Relaxed structures from a DFT study of interstitial H near the interface of Si3N4 on the polar faces of Al0.25Ga0.75N

They can include metastable forms and reference structures, such as a clean host or a free molecule. Learned potentials proposed many of the starting structures, and made any amorphous part.

A periodic cell (Al20Ga55H22N146Si50, charge +1), relaxed in HSE06:
293
Lattice="11.4786 0 0 -0.4415 11.4701 0 -0.3003 -0.2072 23.7841" pbc="T T T"
H 7.289 10.307 0.009
N 10.194 1.205 0.459
N 0.039 6.638 0.528
N 9.17 4.414 0.671
N 6.985 1.982 0.79
N 3.83 2.721 0.821
N 0.742 3.547 0.822
N 6.088 5.031 0.756
N 2.14 8.884 0.805
N 10.553 9.675 0.794
N 4.308 11.071 0.76
N 3.105 5.802 0.947
N 8.299 7.373 0.908
N 5.245 8.041 0.905
N 7.472 10.418 0.995
N 1.63 0.426 1.063
Ga 8.727 2.514 1.237
Al 0.316 1.777 1.333
Ga 10.126 7.845 1.327
Al 9.244 10.971 1.31
Ga 6.557 0.274 1.418
Ga 3.479 0.923 1.437
Ga 5.697 3.206 1.392
Ga 10.939 4.895 1.389
Ga 7.828 5.577 1.437
Al 4.765 6.268 1.449
Ga 1.789 7.033 1.367
Al 0.82 10.073 1.388
Ga 2.579 4.101 1.457
Ga 6.986 8.63 1.542
Ga 3.912 9.321 1.492
H 1.522 0.42 2.077
N 8.798 2.515 3.243
N 9.231 10.938 3.224
N 0.376 1.739 3.256
N 5.661 3.32 3.349
N 10.966 4.845 3.301
N 10.105 7.844 3.284
N 0.868 10.095 3.3
N 6.526 0.206 3.362
N 3.479 0.95 3.377
N 2.575 4.054 3.398
N 7.826 5.548 3.359
N 4.825 6.329 3.367
N 1.733 7.117 3.359
N 6.949 8.614 3.446
N 3.897 9.322 3.412
Ga 10.097 1.24 3.941
Ga 7 2.014 3.93
Al 3.043 5.832 3.923
Ga 10.544 9.647 3.93
Ga 1.702 0.447 4.049
Ga 3.907 2.762 3.995
Ga 0.805 3.524 3.967
Ga 9.202 4.288 3.951
Al 6.089 5.057 3.974
Ga -0.032 6.607 3.992
Ga 8.33 7.341 3.978
Al 5.218 8.076 4.015
Al 2.143 8.853 3.996
Ga 7.453 10.433 3.97
Ga 4.352 11.139 4.04
N 2.999 5.842 5.844
N 1.698 0.459 5.949
N 10.103 1.226 5.888
N 6.99 1.957 5.895
N 3.895 2.747 5.928
N 0.776 3.539 5.915
N 9.254 4.299 5.895
N 6.108 5.042 5.855
N -0.03 6.558 5.936
N 8.337 7.36 5.909
N 5.192 8.13 5.889
N 2.162 8.855 5.892
N 10.542 9.652 5.875
N 7.426 10.455 5.916
N 4.369 11.13 5.982
Al 6.553 0.212 6.536
Ga 8.763 2.498 6.515
Ga 5.673 3.26 6.537
Ga 2.57 4.051 6.529
Al 10.983 4.801 6.525
Ga 7.874 5.557 6.5
Ga 4.775 6.319 6.519
Al 1.723 7.091 6.494
Ga 10.113 7.871 6.536
Ga 6.977 8.643 6.508
Al 3.896 9.363 6.529
Ga 9.213 10.915 6.547
Ga 3.473 0.968 6.595
Ga 0.374 1.748 6.586
Ga 0.829 10.128 6.579
N 6.539 0.214 8.435
N 10.994 4.788 8.416
N 7.829 5.551 8.43
N 1.728 7.094 8.379
N 6.947 8.624 8.447
N 3.923 9.327 8.413
N 3.428 0.999 8.539
N 0.417 1.7 8.539
N 8.759 2.499 8.452
N 5.632 3.282 8.489
N 2.612 4.005 8.483
N 4.828 6.313 8.472
N 10.107 7.91 8.472
N 0.847 10.186 8.533
N 9.214 10.912 8.493
Ga 9.201 4.308 9.032
Ga -0.038 6.601 9.029
Ga 8.315 7.357 9.019
Al 5.224 8.087 9.033
Ga 10.085 1.232 9.119
Ga 6.982 1.997 9.096
Al 3.901 2.759 9.114
Ga 0.845 3.518 9.143
Al 6.108 5.031 9.054
Ga 3.023 5.813 9.095
Ga 2.158 8.851 9.121
Ga 7.429 10.406 9.09
Ga 4.316 11.128 9.077
Al 1.719 0.451 9.18
Ga 10.557 9.69 9.203
N 6.129 4.997 10.945
N -0.018 6.639 10.949
N 8.343 7.378 10.924
N 5.212 8.082 10.917
N 3.904 2.764 11.008
N 9.196 4.31 10.952
N 2.965 5.839 11.038
N 7.431 10.408 11.049
N 4.267 11.043 11.011
N 1.687 0.45 11.097
N 10.068 1.292 11.056
N 7.038 1.978 11.062
N 0.82 3.495 11.132
N 2.179 8.803 11.081
N 10.556 9.752 11.214
Ga 10.967 4.863 11.531
Ga 6.467 0.165 11.598
Al 8.786 2.577 11.581
Ga 5.671 3.227 11.636
Ga 7.861 5.617 11.584
Ga 4.784 6.268 11.561
Ga 10.098 7.896 11.607
Ga 6.983 8.592 11.567
Al 3.928 9.26 11.608
Ga 3.477 0.964 11.713
Al 0.353 1.706 11.654
Al 1.669 7.068 11.68
Ga 2.605 4.056 11.788
Ga 9.13 11.025 11.764
Ga 0.943 10.113 11.872
H 0.234 1.506 13.231
H 3.711 1.119 13.293
N 6.097 0.023 13.428
N 8.942 2.944 13.385
N 10.796 5.196 13.455
N 8.076 5.764 13.496
N 5.01 6.099 13.456
N 1.388 7.153 13.55
N 9.987 7.809 13.497
N 6.975 8.273 13.453
N 4.055 8.683 13.556
N 5.573 3.137 13.736
N 2.95 4.277 13.663
N 9.021 0.003 13.809
N 1.573 9.83 13.814
H -0.018 4.532 13.879
Si 9.151 4.563 13.931
H 4.261 9.616 13.948
H 6.543 3.392 13.951
Si 8.391 7.406 14.007
Si 5.485 7.609 14.042
Si -0.219 6.837 14.115
Si 4.551 4.649 14.219
H 0.451 2.65 14.307
Si 2.38 8.344 14.314
H 9.319 10.982 14.361
Si 5.612 1.353 14.457
Si 6.957 11.193 14.491
Si 8.842 1.726 14.569
N 0.556 3.389 15.012
Si 2.175 3.905 15.127
Si 0.901 10.606 15.108
N 7.264 1.388 15.155
N 1.531 0.807 15.381
N 10.676 10.655 15.526
N 9.204 4.316 15.598
N 3.371 2.746 15.713
N 8.459 7.852 15.713
N 4.661 0.477 15.772
N 10.101 1.839 15.768
N 5.684 7.654 15.754
N 6.586 10.18 15.789
N -0.39 6.788 15.867
Si 10.617 3.46 16.026
N 4.7 4.838 15.951
N 2.805 8.049 16.007
Si -0.093 0.812 16.129
Si 3.027 1.184 16.145
H 9.04 5.107 16.205
N 1.944 5.254 16.257
Si 7.03 8.589 16.286
Si 9.801 7.582 16.744
Si 4.37 7.933 16.745
N 1.281 10.025 16.747
Si 4.533 3.349 16.845
Si 5.266 10.868 16.773
H 6.409 2.056 16.925
Si 0.488 5.752 17.003
Si 3.437 5.398 17.056
Si -0.369 10.2 17.143
Si 2.508 9.165 17.439
N 4.24 9.58 17.379
N 11.065 4.216 17.47
N 5.688 2.363 17.584
H 6.802 6.057 17.702
N 2.591 1.359 17.793
N 10.296 8.916 17.784
N -0.146 0.316 17.856
N 9.397 6.434 17.942
N 6.842 0.123 18.031
N 4.049 6.708 17.952
N 7.078 8.769 18.003
N 3.497 4.011 18.067
H 2.016 0.629 18.183
N 0.6 6.749 18.439
H 8.751 2.148 18.496
Si 7.927 5.999 18.649
Si 7.365 10.362 18.723
Si 2.67 2.736 18.795
Si 10.058 3.896 18.902
Si 5.911 1.282 19.006
N 9.643 2.213 18.976
N 8.352 4.436 19.2
Si 10.564 6.517 19.222
N 2.108 8.849 19.181
Si 10.357 0.687 19.259
N 8.972 10.675 19.35
Si 10.106 9.301 19.48
Si 6.497 8.128 19.562
Si 4.267 6.286 19.667
N 4.98 -0.055 19.816
N 1.297 3.036 19.83
Si 1.6 7.271 19.78
N 10.927 4.984 19.934
N 3.794 2.306 19.998
N 5.419 4.915 20.033
N 2.558 5.867 20.125
N 7.495 6.868 20.103
N 4.891 7.932 20.119
N 6.388 2.491 20.225
N 9.897 7.779 20.168
N 6.636 9.757 20.165
Si 7.098 4.061 20.288
N 2.133 0.321 20.362
N -0.029 9.893 20.436
Si 1.715 10.064 20.414
Si 1.124 4.669 20.456
Si 3.765 0.738 20.649
Si 4.888 3.375 20.606
Si 4.784 9.742 20.642
Si 1.121 1.603 20.895
H -0.388 10.709 20.942
N 10.982 0.94 20.99
Si 8.69 7.384 21.313
H 0.144 8.227 21.345
N 0.696 7.372 21.402
N 3.139 9.89 21.516
Si 7.264 10.096 21.756
N 8.366 0.286 22.01
N 7.34 4.329 22.031
N 0.776 4.834 22.175
N 9.541 6.037 22.213
N 8.209 8.755 22.177
H 7.557 0.836 22.313
N 4.049 0.937 22.337
Si 9.799 1.267 22.34
N 4.502 3.649 22.266
N 5.535 10.15 22.252
N 1.643 2.273 22.413
N 10.099 3.042 22.375
H 5.455 6.15 22.393
Si -0.171 6.244 22.479
Si 8.948 4.416 22.679
Si 5.758 4.759 22.781
Si 4.057 10.826 22.786
Si 3.417 2.421 22.877
Si 0.355 3.36 22.875
H 1.923 8.637 23.57
H 10.157 9.428 23.558
H 7.945 7.331 23.683
H 4.977 7.884 23.67

A periodic cell (Al20Ga55H22N146Si50, net moment 1 μB), relaxed in HSE06:
293
Lattice="11.4786 0 0 -0.4415 11.4701 0 -0.3003 -0.2072 23.7841" pbc="T T T"
H 7.315 10.312 0.01
N 10.16 1.214 0.4
N 0.039 6.66 0.517
N 9.164 4.422 0.663
N 6.962 1.986 0.781
N 3.81 2.713 0.832
N 0.744 3.587 0.773
N 6.083 5.029 0.764
N 2.124 8.919 0.848
N 10.574 9.703 0.833
N 4.287 11.081 0.77
N 8.311 7.385 0.916
N 5.249 8.047 0.917
N 3.102 5.816 0.955
N 7.476 10.431 0.998
N 1.587 0.463 1.051
Al 0.334 1.759 1.232
Ga 8.707 2.519 1.229
Ga 10.144 7.882 1.334
Al 9.258 10.989 1.299
Ga 6.534 0.278 1.411
Ga 5.665 3.194 1.399
Ga 2.565 4.105 1.438
Ga 10.939 4.903 1.375
Ga 7.827 5.586 1.436
Ga 1.789 7.061 1.367
Ga 3.344 0.9 1.468
Al 4.764 6.273 1.454
Ga 6.993 8.641 1.542
Ga 3.905 9.332 1.5
Al 0.843 10.205 1.459
N -0.008 2.11 3.051
N 8.689 2.555 3.245
N 9.254 10.96 3.223
N 10.919 4.938 3.289
N 10.101 7.884 3.295
N 0.92 9.966 3.346
N 6.57 0.194 3.363
N 3.59 0.903 3.402
H 0.702 1.407 3.397
N 5.622 3.323 3.358
N 2.557 4.032 3.391
N 7.811 5.565 3.36
N 4.828 6.319 3.375
N 1.748 7.069 3.368
N 3.926 9.296 3.428
N 6.962 8.616 3.451
Ga 9.983 1.285 3.925
Ga 6.951 2.019 3.933
Ga 0.753 3.638 3.946
Ga 9.182 4.305 3.936
Al 3.052 5.798 3.916
Ga 10.578 9.676 3.944
Ga 3.879 2.727 4
Al 6.085 5.048 3.973
Ga -0.04 6.654 3.993
Ga 8.342 7.348 3.975
Al 5.239 8.059 4.018
Al 2.187 8.776 4.013
Ga 7.487 10.429 3.966
Ga 4.425 11.1 4.05
Ga 1.898 0.227 4.088
N 3.015 5.813 5.848
N 10.116 1.222 5.873
N 6.996 1.945 5.907
N 3.906 2.725 5.942
N 0.781 3.528 5.899
N 9.262 4.293 5.891
N 6.12 5.028 5.859
N -0.018 6.55 5.945
N 8.351 7.35 5.913
N 5.216 8.108 5.898
N 2.197 8.812 5.915
N 10.565 9.642 5.896
N 7.454 10.443 5.921
N 1.777 0.384 6.026
N 4.412 11.1 6.002
Al 6.582 0.197 6.543
Ga 0.421 1.704 6.529
Ga 8.776 2.493 6.509
Ga 5.68 3.248 6.539
Ga 2.579 4.025 6.523
Al 10.99 4.789 6.52
Ga 7.885 5.549 6.495
Ga 4.787 6.301 6.518
Al 1.741 7.061 6.5
Ga 10.126 7.863 6.538
Ga 6.997 8.634 6.508
Al 3.921 9.34 6.538
Ga 9.24 10.909 6.544
Ga 3.521 0.942 6.622
Ga 0.859 10.081 6.61
N 6.561 0.201 8.446
N 11.006 4.775 8.416
N 7.841 5.541 8.432
N 1.742 7.072 8.389
N 3.94 9.311 8.427
N 0.437 1.682 8.514
N 8.774 2.489 8.451
N 5.647 3.272 8.496
N 2.625 3.987 8.484
N 4.84 6.299 8.477
N 10.119 7.896 8.479
N 6.962 8.615 8.452
N 9.233 10.903 8.496
N 3.461 0.986 8.568
N 0.863 10.154 8.564
Ga 9.213 4.298 9.027
Ga -0.025 6.587 9.028
Ga 8.327 7.345 9.017
Al 5.24 8.072 9.034
Ga 10.109 1.225 9.105
Ga 6.998 1.987 9.095
Al 3.917 2.748 9.12
Ga 0.855 3.496 9.127
Al 6.122 5.02 9.054
Ga 3.036 5.793 9.095
Ga 2.177 8.828 9.131
Ga 7.449 10.396 9.091
Ga 4.339 11.111 9.086
Al 1.738 0.435 9.168
Ga 10.57 9.676 9.208
N 9.207 4.303 10.95
N 6.141 4.989 10.947
N 8.354 7.37 10.925
N 5.224 8.071 10.921
N 10.081 1.285 11.05
N 3.917 2.758 11.016
N 2.976 5.828 11.04
N -0.007 6.63 10.951
N 4.281 11.03 11.021
N 1.7 0.441 11.094
N 7.051 1.97 11.065
N 0.83 3.485 11.125
N 2.193 8.789 11.092
N 7.445 10.4 11.053
N 10.566 9.743 11.22
Ga 10.979 4.853 11.526
Ga 6.481 0.157 11.599
Al 0.366 1.697 11.647
Al 8.8 2.569 11.575
Ga 5.684 3.22 11.636
Ga 7.872 5.609 11.58
Ga 4.794 6.258 11.559
Ga 10.107 7.887 11.606
Ga 6.994 8.584 11.566
Al 3.94 9.249 11.611
Ga 3.489 0.954 11.709
Al 1.679 7.056 11.682
Ga 2.613 4.046 11.785
Ga 9.143 11.019 11.761
Ga 0.954 10.106 11.867
H 0.243 1.503 13.226
H 3.722 1.116 13.293
N 6.105 0.023 13.43
N 8.949 2.941 13.379
N 10.801 5.192 13.452
N 8.081 5.761 13.494
N 5.016 6.095 13.456
N 9.99 7.805 13.496
N 6.979 8.268 13.451
N 1.391 7.149 13.552
N 4.06 8.68 13.558
N 5.577 3.136 13.738
N 2.951 4.279 13.66
N 9.025 0.003 13.809
N 1.578 9.828 13.812
H -0.014 4.529 13.878
Si 9.157 4.56 13.926
H 4.267 9.611 13.95
H 6.545 3.393 13.956
Si 8.394 7.403 14.006
Si 5.489 7.606 14.042
Si -0.216 6.834 14.114
Si 4.551 4.648 14.217
H 0.456 2.649 14.306
Si 2.382 8.342 14.314
H 9.325 10.984 14.363
Si 5.616 1.352 14.455
Si 6.962 11.196 14.493
Si 8.847 1.726 14.566
N 0.558 3.389 15.01
Si 2.175 3.909 15.126
Si 0.903 10.606 15.104
N 7.269 1.392 15.154
N 1.535 0.807 15.373
N 10.679 10.657 15.52
N 9.204 4.313 15.593
N 3.371 2.749 15.708
N 8.458 7.855 15.71
N 4.663 0.481 15.768
N 10.106 1.84 15.761
N 5.685 7.657 15.752
N 6.588 10.183 15.789
N 4.699 4.842 15.948
N -0.393 6.789 15.864
Si 10.619 3.46 16.023
N 2.805 8.05 16.005
Si -0.089 0.813 16.126
Si 3.028 1.188 16.14
H 9.039 5.104 16.199
N 1.941 5.258 16.253
Si 7.03 8.592 16.287
Si 9.799 7.585 16.742
Si 4.37 7.937 16.744
N 1.281 10.026 16.742
Si 4.531 3.354 16.843
Si 5.267 10.874 16.774
H 6.409 2.063 16.927
Si 0.484 5.755 17.003
Si 3.435 5.403 17.053
Si -0.369 10.204 17.14
Si 2.506 9.169 17.44
N 4.238 9.584 17.372
N 11.062 4.222 17.462
N 5.685 2.37 17.58
H 6.797 6.063 17.695
N -0.147 0.32 17.848
N 2.59 1.366 17.784
N 10.293 8.921 17.777
N 9.39 6.438 17.937
N 4.05 6.712 17.947
N 6.832 0.131 18.029
N 7.071 8.774 18.002
N 3.492 4.016 18.059
H 2.031 0.63 18.187
N 0.592 6.758 18.433
H 8.733 2.155 18.494
Si 7.919 6.006 18.647
Si 7.355 10.369 18.723
Si 2.669 2.741 18.791
Si 10.046 3.903 18.895
Si 5.894 1.291 19.009
N 9.636 2.22 18.952
N 8.34 4.441 19.195
Si 10.555 6.527 19.22
N 2.101 8.859 19.175
Si 10.351 0.696 19.253
N 8.965 10.683 19.333
Si 10.095 9.31 19.474
Si 6.486 8.135 19.564
Si 4.261 6.291 19.667
N 4.967 -0.051 19.808
N 1.291 3.047 19.81
Si 1.592 7.283 19.777
N 10.917 4.991 19.919
N 3.801 2.306 19.982
N 5.407 4.917 20.03
N 2.551 5.877 20.11
N 7.485 6.873 20.098
N 4.88 7.936 20.117
N 6.383 2.497 20.225
N 9.882 7.79 20.159
N 6.622 9.763 20.16
N 2.124 0.332 20.349
Si 7.088 4.069 20.29
Si 1.116 4.68 20.439
N -0.039 9.905 20.422
Si 1.705 10.076 20.412
Si 4.881 3.377 20.615
Si 4.768 9.752 20.646
Si 3.757 0.742 20.651
Si 1.112 1.614 20.886
H -0.398 10.719 20.934
N 10.971 0.952 20.971
Si 8.68 7.394 21.313
H 0.142 8.249 21.333
N 0.686 7.389 21.384
N 3.124 9.901 21.51
Si 7.243 10.109 21.753
N 8.341 0.301 21.964
N 7.332 4.339 22.027
N 0.772 4.862 22.147
N 9.535 6.05 22.203
N 8.188 8.764 22.166
N 5.515 10.159 22.247
N 4.044 0.944 22.33
H 7.531 0.853 22.26
Si 9.778 1.276 22.332
N 10.092 3.06 22.343
N 4.493 3.647 22.271
N 1.644 2.306 22.381
H 5.442 6.144 22.397
Si -0.175 6.265 22.477
Si 8.945 4.424 22.673
Si 0.354 3.388 22.846
Si 5.748 4.755 22.793
Si 4.036 10.834 22.803
Si 3.402 2.415 22.894
H 1.896 8.701 23.612
H 10.258 9.481 23.595
H 7.96 7.339 23.691
H 4.979 7.888 23.682

A periodic cell (Al20Ga55H22N146Si50, charge -1), relaxed in HSE06:
293
Lattice="11.4786 0 0 -0.4415 11.4701 0 -0.3003 -0.2072 23.7841" pbc="T T T"
H 7.605 10.307 0.04
N 10.156 1.242 0.372
N 0.045 6.602 0.538
N 9.175 4.412 0.67
N 10.558 9.589 0.739
N 1.75 0.43 0.837
N 6.994 1.982 0.803
N 3.848 2.734 0.831
N 0.747 3.484 0.842
N 6.088 5.028 0.766
N 4.349 11.072 0.77
N 8.298 7.36 0.929
N 5.253 8.054 0.927
N 2.102 8.923 0.876
N 3.096 5.81 0.982
N 7.581 10.434 1.04
Ga 8.758 2.486 1.205
Ga 10.144 7.831 1.332
Ga 6.601 0.249 1.394
Ga 3.409 0.898 1.425
Al 0.383 1.529 1.37
Ga 5.693 3.189 1.398
Ga 10.964 4.839 1.395
Ga 7.835 5.566 1.445
Ga 1.785 7.068 1.375
Al 0.763 10.267 1.411
Al 9.417 10.994 1.407
Ga 2.563 4.086 1.455
Al 4.764 6.276 1.457
Ga 7.011 8.659 1.545
Ga 3.888 9.338 1.496
H 11.318 0.015 2.033
N 8.809 2.5 3.24
N 0.386 1.789 3.315
N 10.968 4.847 3.313
N 10.103 7.839 3.3
N 0.864 10.079 3.345
N 9.168 10.903 3.35
N 6.528 0.193 3.36
N 3.5 0.957 3.383
N 5.671 3.316 3.361
N 2.586 4.06 3.409
N 7.831 5.538 3.372
N 4.83 6.324 3.381
N 1.732 7.113 3.381
N 3.899 9.32 3.427
N 6.94 8.601 3.459
Ga 1.689 0.451 3.919
Ga 10.119 1.221 3.944
Ga 7.012 1.998 3.907
Ga 9.211 4.271 3.941
Al 3.043 5.831 3.911
Ga 10.544 9.654 3.944
Ga 3.908 2.754 3.983
Ga 0.816 3.531 3.973
Al 6.093 5.05 3.973
Ga -0.035 6.608 3.99
Ga 8.331 7.34 3.974
Al 5.214 8.075 4.011
Al 2.136 8.859 3.991
Ga 7.429 10.418 4.002
Ga 4.348 11.144 4.025
N 3 5.842 5.85
N 1.698 0.46 5.904
N 10.1 1.227 5.912
N 6.99 1.951 5.897
N 3.897 2.749 5.933
N 0.78 3.551 5.937
N 9.254 4.295 5.902
N 6.108 5.039 5.863
N -0.033 6.556 5.948
N 8.334 7.356 5.919
N 5.19 8.124 5.898
N 2.165 8.85 5.904
N 10.539 9.644 5.905
N 7.405 10.445 5.959
N 4.368 11.129 5.987
Al 6.542 0.211 6.538
Ga 8.763 2.493 6.509
Ga 5.672 3.252 6.524
Ga 2.573 4.052 6.52
Al 10.983 4.8 6.524
Ga 7.876 5.553 6.492
Ga 4.773 6.317 6.51
Al 1.722 7.092 6.485
Ga 10.113 7.869 6.535
Ga 6.971 8.635 6.512
Al 3.894 9.363 6.518
Ga 0.834 10.145 6.547
Ga 9.207 10.912 6.538
Ga 3.454 0.963 6.56
Ga 0.388 1.739 6.553
N 6.532 0.217 8.446
N 10.988 4.789 8.425
N 7.826 5.549 8.434
N 1.725 7.093 8.382
N 3.921 9.327 8.415
N 3.423 1 8.53
N 0.417 1.699 8.534
N 8.754 2.5 8.458
N 5.631 3.282 8.49
N 2.612 4.007 8.487
N 4.825 6.312 8.476
N 10.103 7.906 8.482
N 6.942 8.619 8.46
N 0.846 10.189 8.527
N 9.208 10.912 8.5
Ga 9.196 4.307 9.026
Al 6.105 5.03 9.046
Ga -0.04 6.601 9.024
Ga 8.311 7.354 9.016
Al 5.219 8.086 9.028
Ga 10.086 1.233 9.103
Ga 6.979 1.998 9.091
Al 3.897 2.756 9.099
Ga 0.842 3.514 9.126
Ga 3.02 5.813 9.087
Ga 2.152 8.855 9.105
Ga 7.424 10.406 9.08
Ga 4.307 11.132 9.063
Al 1.716 0.452 9.165
Ga 10.557 9.691 9.185
N 6.124 4.999 10.944
N 8.339 7.378 10.927
N 5.206 8.083 10.918
N 3.9 2.764 11.003
N 9.192 4.312 10.953
N 2.96 5.841 11.037
N -0.021 6.64 10.95
N 7.426 10.409 11.05
N 4.261 11.044 11.007
N 1.684 0.451 11.091
N 10.065 1.294 11.052
N 7.034 1.98 11.065
N 0.816 3.497 11.127
N 2.173 8.804 11.077
N 10.554 9.753 11.211
Ga 10.965 4.864 11.523
Ga 6.461 0.166 11.591
Al 0.35 1.708 11.642
Al 8.783 2.578 11.575
Ga 5.666 3.228 11.626
Ga 7.857 5.617 11.58
Ga 4.778 6.269 11.554
Ga 10.094 7.898 11.601
Ga 6.978 8.593 11.561
Al 3.921 9.262 11.599
Ga 3.473 0.965 11.703
Al 1.664 7.071 11.675
Ga 9.127 11.025 11.748
Ga 2.599 4.057 11.778
Ga 0.938 10.116 11.862
H 0.233 1.512 13.222
H 3.709 1.124 13.287
N 6.09 0.027 13.425
N 8.937 2.946 13.382
N 6.969 8.273 13.449
N 10.79 5.199 13.452
N 8.07 5.766 13.496
N 5.003 6.102 13.453
N 1.381 7.157 13.547
N 9.979 7.811 13.494
N 4.047 8.686 13.553
N 5.564 3.141 13.732
N 2.94 4.283 13.657
N 9.013 0.007 13.809
N 1.566 9.833 13.813
H 6.533 3.395 13.946
H -0.024 4.534 13.876
Si 9.148 4.565 13.928
H 4.254 9.619 13.944
Si 8.384 7.409 14.006
Si 5.478 7.613 14.039
Si -0.226 6.84 14.114
Si 4.54 4.653 14.214
H 0.445 2.652 14.306
Si 2.372 8.348 14.313
H 9.312 10.986 14.36
Si 5.602 1.356 14.453
Si 6.949 11.199 14.489
Si 8.837 1.728 14.566
N 0.548 3.393 15.009
N 7.257 1.395 15.149
Si 2.166 3.912 15.124
Si 0.893 10.608 15.108
N 1.523 0.809 15.374
N 10.669 10.658 15.526
N 9.198 4.319 15.595
N 3.361 2.75 15.703
N 5.676 7.66 15.75
N 8.452 7.857 15.711
N 4.653 0.481 15.767
N 10.097 1.843 15.761
N 6.577 10.185 15.785
N 4.689 4.844 15.944
N -0.399 6.792 15.864
Si 10.611 3.463 16.026
N 2.796 8.052 16.003
Si -0.1 0.814 16.133
Si 3.017 1.19 16.141
H 9.035 5.109 16.203
N 1.934 5.261 16.25
Si 7.023 8.595 16.288
Si 9.795 7.587 16.748
Si 4.361 7.938 16.744
N 1.275 10.027 16.745
Si 4.521 3.354 16.84
Si 5.26 10.876 16.777
H 6.404 2.067 16.925
Si 0.479 5.758 17.008
Si 3.426 5.404 17.054
Si -0.375 10.207 17.148
Si 2.497 9.166 17.448
N 4.23 9.584 17.37
N 11.059 4.223 17.465
N 5.677 2.372 17.576
H 6.807 6.059 17.694
N 2.58 1.37 17.783
N 10.289 8.922 17.782
N -0.152 0.323 17.853
N 9.395 6.438 17.942
N 4.041 6.712 17.947
N 6.827 0.134 18.027
N 7.068 8.778 18
N 3.483 4.016 18.055
H 2.03 0.632 18.194
N 0.594 6.758 18.436
H 8.728 2.158 18.524
Si 7.924 6.004 18.652
Si 7.352 10.373 18.726
Si 2.666 2.741 18.797
Si 10.054 3.901 18.907
Si 5.883 1.294 19.011
N 9.643 2.221 18.958
N 8.348 4.441 19.2
Si 10.562 6.525 19.231
N 2.097 8.854 19.181
Si 10.355 0.697 19.272
N 8.965 10.684 19.334
Si 10.094 9.31 19.482
Si 6.488 8.136 19.567
Si 4.263 6.287 19.671
N 4.964 -0.055 19.8
N 1.295 3.043 19.817
Si 1.592 7.273 19.79
N 10.927 4.99 19.929
N 3.819 2.298 19.965
N 5.413 4.915 20.019
N 2.554 5.871 20.123
N 7.488 6.874 20.097
N 4.881 7.933 20.113
N 6.391 2.497 20.22
N 9.883 7.788 20.164
N 6.621 9.763 20.157
Si 7.097 4.067 20.297
N 2.128 0.333 20.351
N -0.039 9.904 20.426
Si 1.705 10.076 20.422
Si 1.116 4.663 20.477
Si 4.887 3.378 20.612
Si 4.766 9.751 20.647
Si 3.761 0.738 20.656
Si 1.116 1.611 20.904
H -0.398 10.713 20.948
N 10.975 0.95 20.98
Si 8.681 7.392 21.321
H 0.138 8.224 21.35
N 0.684 7.365 21.394
N 3.126 9.903 21.509
Si 7.231 10.113 21.759
N 8.336 0.301 21.952
N 7.341 4.337 22.031
N 0.767 4.83 22.186
N 9.537 6.051 22.212
N 8.176 8.763 22.158
N 5.512 10.153 22.238
N 4.069 0.949 22.328
H 7.53 0.851 22.261
N 10.102 3.066 22.339
N 4.501 3.651 22.263
Si 9.773 1.281 22.358
N 1.669 2.314 22.377
H 5.452 6.141 22.396
Si -0.172 6.238 22.505
Si 8.958 4.418 22.683
Si 5.756 4.753 22.799
Si 4.047 10.834 22.809
Si 3.413 2.416 22.899
Si 0.359 3.343 22.907
H 10.125 9.328 23.512
H 1.858 8.717 23.639
H 7.947 7.306 23.704
H 4.981 7.9 23.692
